Calculated properties

| crystal | space group | system | method | V/N [Å3/atom] |
|---|---|---|---|---|
| CuPt-ordered GaAs₀.₅Sb₀.₅ | - | - | PET-OMat-S (machine-learned potential) | 26.9 |
| GeSnN2 | R-3m | at 2.5 GPa | MACE-MPA-0 (machine-learned potential) | 13.3 |